At the r²SCAN level, Y$_4$RbGe$_5$ (Cmcm) shows a net spin moment of 0.00 μB/atom.